Within DD-PBE0 on HSE06 geometries, a Be atom occupying an In lattice site in bixbyite In$_2$O$_3$ [Ia$\bar{3}$] (charge +1, spin 1, on the In site with 6 O at a mean 2.19 Å, about C1 symmetry, nucleus: In with 6 O at 2.14 to 2.32 Å, 2.24 Å from the atom with the most spin) (remark: a lower, rearranged state exists; the sign means little, as η is near 1) is found to have an e²Qq/h of ¹¹⁵In of 179 MHz.